DFT results

3R-MoS2, freestanding sheet, 2 layers
functional: LAK
remark: doubtful
conduction band minimum below the vacuum level: 4.46 eV
experiment: MoS2 (P63/mmc): electron affinity 4 eV

Na2CdSnS4 (space group I-42m), (001) surface, 9.9 Å film
functional: HSE06@PBE
conduction band minimum below the vacuum level: 5.51 eV

Sr2GaTaO6 (strontium gallium tantalum oxide) (space group #87), (100) slab, 11.1 Å film
functional: HSE03
conduction band minimum below the vacuum level: 2.24 eV

In5As2Sb3 (space group #160), (11-20) slab, 6.7 Å film
functional: DFT-r2SCAN
conduction band minimum below the vacuum level: 4.36 eV

HfZrSe4 (hafnium zirconium selenide) (space group #12), freestanding sheet, 2 layers
functional: PBE0@PBE
remark: doubtful: the step to a band edge, which was taken from another method's bands, may not hold here
conduction band minimum below the vacuum level: 4.50 eV

Ba2S3 (barium sulfide) (space group #109), (110) slab, 4.3 Å film
functional: PBE+D3(BJ)
conduction band minimum below the vacuum level: 2.54 eV

LiBO2 (space group P21/c), (010) surface, 8.7 Å film
functional: HSE06@PBE
conduction band minimum below the vacuum level: 0.88 eV

Ga3PSb2 (space group #119), (100) slab, 8.5 Å film
functional: DFT-HSE06
conduction band minimum below the vacuum level: 3.93 eV